First-principles data

Compound  System  Functional  Remark  Result
a-SiO₂ (4.1 OH/nm²)  reaction [C4H9O3P]H* + MoCl5 → [C4H9O3P]MoCl4* + HCl at a full inhibitor layer of butylphosphonic acid (bound by BuPO3H2 + OH* → PC4H10O3* + H2O; 3.4 per nm²), 1.45 nm² surface unit cell  r2SCAN+rVV10  an unconfirmed saddle; one patch of a glass that a learned potential made; the slab has a lower form  transition-state Bader charge of the reacting O atom -1.41 e; transition-state Bader charge of the reacting H atom 0.53 e; transition-state Bader charge of the reacting Mo atom 2.18 e; transition-state Bader charge of the reacting Cl atom -0.45 e
a-InGaZnO₄ (6.9 OH/nm²)  surface O atom (bonded to 2 Zn, and to Ti of the adsorbate; 0.3 Å below the adsorbate-free surface's top heavy atom) beside intact adsorbed TiCl4, θ = 0.86 nm⁻²  r2SCAN on r2SCAN+rVV10 geometries  one small patch, and a learned potential made the glass; the surface is metastable, as it has a lower form; a bond of the surface opens  ground-state partial charge on O from Bader analysis -1.06 e; Q_Bader of O (final state, incl. core-hole charge) -0.69 e
a-HfO₂ (6.7 OH/nm²)  reaction OH* + tBuCOOH → O2CtBu* + H2O (tBuCOOH = pivalic acid), 1.19 nm² surface unit cell  HSE06-D3(BJ)//r2SCAN+rVV10  not checked against measurements; one patch of a glass that a learned potential made; other bonds change too  reaction energy before product desorption, relative to the separated reactants -1.72 eV; reaction energy from the separated reactants to the separated products -0.53 eV; product desorption energy 1.18 eV